Task: estimate the r2SCAN result for tetragonal La2Ir3CuAs4 (P-4m2).
Answer: shortest Ir–As distance 2.46 angstrom, shortest Cu–As distance 2.54 angstrom and shortest La–As distance 3.27 angstrom

Task: estimate the r2SCAN result for hexagonal Cs3AuF8 (P6_3mc).
Answer: shortest Au–F distance 1.92 angstrom and shortest Cs–F distance 2.69 angstrom

Q: What does r2SCAN give for tetragonal LaMg4Ga2 (P4_2/mnm)?
A: The shortest Mg–Ga distance is 2.77 angstrom and the shortest La–Ga distance is 3.34 angstrom.

Task: estimate the r2SCAN+rVV10 result for Ba2ZnBiSb (P21/m).
Answer: shortest Zn–Sb distance 2.71 angstrom, shortest Zn–Bi distance 2.88 angstrom and shortest Ba–Zn distance 3.31 angstrom

Q: What does r2SCAN give for rhombohedral La3Pt8Al (R3m)?
A: The shortest Pt–Al distance is 2.54 angstrom, the minimum Pt–Pt interatomic distance is 2.71 angstrom and the shortest La–Pt distance is 3.02 angstrom.

Task: estimate the r2SCAN+rVV10 result for YAg2Sn3Se6 (C2/m).
Answer: shortest Ag–Se distance 2.85 angstrom, shortest Y–Se distance 2.85 angstrom and shortest Sn–Se distance 2.89 angstrom

Q: What does r2SCAN+rVV10 give for monoclinic KBaCrS4 (P2_1/m)?
A: The shortest Cr–S distance is 2.10 angstrom, the shortest Ba–S distance is 3.12 angstrom and the shortest K–S distance is 3.27 angstrom.

Task: estimate the r2SCAN+rVV10 result for monoclinic Cu3Ga3Te4Se2 (Cc).
Answer: shortest Cu–Se distance 2.40 angstrom, shortest Ga–Se distance 2.46 angstrom, shortest Cu–Te distance 2.54 angstrom and shortest Ga–Te distance 2.59 angstrom

Q: What does r2SCAN+rVV10 give for tetragonal Rb4Ru2OCl10 (I4/mmm)?
A: The shortest Ru–O distance is 1.79 angstrom, the shortest Ru–Cl distance is 2.33 angstrom and the shortest Rb–Cl distance is 3.23 angstrom.

Q: What does r2SCAN+U give for orthorhombic Cr2SnPoO8 (Cmmm)?
A: The shortest Cr–O distance is 1.96 angstrom, the shortest Sn–O distance is 2.04 angstrom and the shortest Po–O distance is 2.07 angstrom.

Task: estimate the r2SCAN result for In8Ga3Bi2 (C2/m).
Answer: minimum Ga–Ga interatomic distance 2.67 angstrom, shortest In–Ga distance 2.93 angstrom and shortest In–Bi distance 3.14 angstrom

Q: What does r2SCAN give for tetragonal K4Cu3F10 (I4/mmm)?
A: The shortest Cu–F distance is 1.93 angstrom and the shortest K–F distance is 2.63 angstrom.

Task: estimate the r2SCAN result for tetragonal Sr2NiAu3Sn4 (P-4m2).
Answer: shortest Au–Sn distance 2.67 angstrom, shortest Ni–Sn distance 2.67 angstrom and shortest Sr–Au distance 3.54 angstrom

Q: What does r2SCAN give for trigonal MoGaGe (P3_212)?
A: The shortest Ga–Ge distance is 2.62 angstrom and the shortest Mo–Ge distance is 2.63 angstrom.

Q: What does r2SCAN give for rhombohedral Rb6PbF12 (R-3)?
A: The shortest Pb–F distance is 2.08 angstrom, the minimum F–F interatomic distance is 2.39 angstrom and the shortest Rb–F distance is 2.73 angstrom.

Q: What does r2SCAN give for monoclinic NaSb(SO4)2 (C2/m)?
A: The shortest S–O distance is 1.44 angstrom, the shortest Sb–O distance is 2.28 angstrom and the shortest Na–O distance is 2.31 angstrom.

Task: estimate the r2SCAN result for cubic Ta2WMo (Fm-3m).
Answer: shortest Ta–Mo distance 2.79 angstrom and shortest Ta–W distance 2.79 angstrom

Q: What does r2SCAN give for orthorhombic BaNiAl4 (Cmcm)?
A: The shortest Ni–Al distance is 2.34 angstrom, the minimum Al–Al interatomic distance is 2.61 angstrom and the shortest Ba–Al distance is 3.30 angstrom.

Task: estimate the r2SCAN result for Pt7ZnGe2Bi2 (I4/mmm).
Answer: shortest Pt–Ge distance 2.42 angstrom, shortest Pt–Zn distance 2.78 angstrom and shortest Pt–Bi distance 2.82 angstrom

Q: What does r2SCAN give for orthorhombic SmIrSb (Pnma)?
A: The shortest Ir–Sb distance is 2.68 angstrom and the shortest Sm–Ir distance is 3.04 angstrom.

Task: estimate the r2SCAN result for monoclinic Cr2Pd4Pt3 (C2/m).
Answer: shortest Cr–Pt distance 2.72 angstrom, minimum Pd–Pd interatomic distance 2.72 angstrom, shortest Cr–Pd distance 2.74 angstrom and shortest Pd–Pt distance 2.74 angstrom

Task: estimate the r2SCAN result for HoCu4Ag (F-43m).
Answer: minimum Cu–Cu interatomic distance 2.47 angstrom, shortest Cu–Ag distance 2.92 angstrom and shortest Ho–Cu distance 2.93 angstrom

Task: estimate the r2SCAN result for La2CoNi2 (C2/m).
Answer: shortest Co–Ni distance 2.30 angstrom, shortest La–Ni distance 2.95 angstrom and shortest La–Co distance 3.02 angstrom

Q: What does r2SCAN+rVV10 give for rhombohedral Cs6HgCl8 (R-3)?
A: The shortest Hg–Cl distance is 2.72 angstrom and the shortest Cs–Cl distance is 3.39 angstrom.